Simulation summary

Crystal; Symmetry; System; Method; Remark; Result
Nb2WMoSe8; P-6m2, no. 187; neutral antisite tungsten on the niobium sublattice, 36-atom simulation cell; GFN1-xTB (tight binding); -; N(E) within ~0.4 eV of EF 0.534 states/eV per atom
W3MoSSe7; Pm, no. 6; -; r2SCAN+rVV10; -; "cell parameter a 5.689 Å; b-axis length 3.286 Å; c-axis length 13.07 Å"
Mg2HfIn; P4/mmm; -; r²SCAN; -; "cell parameter a 4.321 Å; c-axis length 4.505 Å"
Mg2NiAg; Fm-3m; (110) surface, 11.1 Å film; EAM (force field); -; E_surf 0.65 J/m^2
PuPt2Si2; P4/nmm; (100) surface, 6.3 Å film; LDA; not the ground state; "N(E) within ~0.2 eV of EF 2.475 states/eV per atom; spin polarization near EF 75.62 %; max. atomic spin moment ms 5.147 μ_B"
A15 Ti3Ir; Pm-3n, no. 223; tantalum atom occupying a titanium lattice site, 1 out of 24; r²SCAN; -; "cell parameter a 5.002 Å; average bond length at the dopant site (14 nearest neighbors) 2.918 Å; relative change in mean atomic volume 0.360 %"
PdAg2; Pnma; (001) surface, 18.1 Å film; LDA; -; computed Eg 0.00 eV
BaAg3In4; P4/mmm, no. 123; aluminum atom occupying an indium lattice site, doped with 12.5% aluminum; r²SCAN; -; N(E) within ~0.4 eV of EF 0.449 states/eV per atom
Li2NbVSe4; P-6m2; -; PBEsol; -; "directional harmonic mean hole mass ⟨1/mh*⟩⁻¹ 0.970 m0; G_VRH 50.69 GPa; isotropic Young's modulus in the Voigt–Reuss–Hill (VRH) scheme 123.2 GPa; second-order elastic constant C11 159.4 GPa; second-order elastic constant C12 41.37 GPa"
chalcopyrite AgInS2; I-42d; Bi substituting for S, 1 in 16; PBEsol; -; computed electronic gap between occupied and empty levels 0.000 eV
SrHN; Pnma; -; HSE12; -; computed Eg 3.60 eV
Y3IrAu2In3; P-62m, no. 189; -; SevenNet-0 (machine-learned potential); -; "G_VRH 7.60 GPa; isotropic Young's modulus in the Voigt–Reuss–Hill (VRH) scheme 22.13 GPa; second-order elastic constant C11 97.61 GPa; second-order elastic constant C12 75.06 GPa; second-order elastic constant C13 84.19 GPa; second-order elastic constant C33 84.36 GPa"
Cs2NaCoF6; R-3m; Mg substituting for Na, 1 in 4; r²SCAN; -; "total spin magnetic moment of the cell 15 μ_B; max. atomic spin moment ms 3.176 μ_B"
SrHOCl; P6_3mc, no. 186; iodine atom occupying a chlorine lattice site, 1 out of 8; r²SCAN; -; energy of substitution 1.37 eV
RuRh4; I4/m; -; HSE06; -; computed Eg 0.00 eV
Te4O9; R-3, no. 148; palladium atom occupying a tellurium lattice site (6-fold site), 1 out of 8; r²SCAN; -; "total spin magnetic moment of the cell 2 μ_B; max. atomic spin moment ms 0.263 μ_B"
Rb2MgClBr3; Immm, no. 71; -; r²SCAN; -; cell volume per atom 32.4 Å^3/atom
HfWO4; P4/nmm, no. 129; -; r²SCAN; -; cell volume per atom 10.3 Å^3/atom
Cr23C6; Fm-3m; -; HSE06; -; N(E) within ~0.4 eV of EF 0.516 states/eV per atom
L10 VIr; P4/mmm; -; AM05; -; N(E) within ~0.4 eV of EF 1.088 states/eV per atom
Ru2CoNi2Al3; R3m; neutral Ru-on-Al antisite (site 2 of 3), 32-atom cell, from the pure elements; PBEsol; -; E_f 2.81 eV
silver(II,III) oxide (Ag3O4); -; (010)-oriented film, ~9 Å thick, outermost O replaced by N; r²SCAN; -; N(E) within ~0.2 eV of EF 0.368 states/eV per atom
alpha-spodumene (LiAlSi2O6); -; (0 0 1) surface plane, film thickness 9.8 Å; r²SCAN; -; E_surf 1.62 J/m^2
Fe4Se3S3; R32, no. 155; -; PBEsol+DMFT; -; computed Eg 0.00 eV
SrGe2I6; C2/m, no. 12; -; PET-MAD-S 1.6 (machine-learned potential); doubtful: it includes the strain energy of another functional's geometry; formation energy per atom -1.00 eV per atom
Zr3Ti4NiSi8; Pm, no. 6; neutral zirconium vacancy defect (site 2 of 3), 32-atom simulation cell; HSE06; -; N(E) within ~0.4 eV of EF 0.360 states/eV per atom
Cs2SrZn2S4; C2/m, no. 12; -; PBEsol; -; cell volume per atom 27.0 Å^3/atom
ZrSHCl; R3m, no. 160; atomically thin sheet, 2 layers thick; mBEEF; -; electron effective mass 3.82 m0
FeCu2Al4; R-3m, no. 166; -; PBEsol+DMFT; -; "largest long-lived d-shell local moment in the paramagnetic state 0.394 μ_B; maximum short-time (τ = 0) d-shell moment 1.661 μ_B; mass enhancement factor 1.363"
Cs3GeF7; P4/mbm, no. 127; potassium atom occupying a cesium lattice site (10-fold site), doped with 16.7% potassium; PBEsol; -; "computed maximum gap around the Fermi energy 4.587 eV; computed electronic gap between occupied and empty levels 4.587 eV"
La3CdAlS7; P6_3, no. 173; neutral sulfur vacancy defect (site 1 of 3), 24-atom simulation cell; HSE06; -; "computed maximum gap around the Fermi energy 1.933 eV; computed electronic gap between occupied and empty levels 1.933 eV"
Sc6Ge2PS3; P-1, no. 2; selenium atom occupying a sulfur lattice site (site 1 of 2), 1 out of 9; HSE06; doubtful: it includes the strain energy of another functional's geometry; energy of substitution 0.42 eV